DFT results

the gas-phase reaction CrCp(CO)2(NO) → CrCp(CO)2 + NO was studied in PBE0-D3(BJ), where its Cr-N bond length to the leaving ligand in the reactant equals 1.661 angstrom, its total Mayer-Wiberg bond order to the leaving ligand equals 1.45, its relaxed force constant of the cleaved bond, before cleavage equals 576 N/m, its net Bader charge on the leaving group in the reactant equals -0.43 e and its unrelaxed electronic dissociation energy equals 308 kJ mol⁻¹.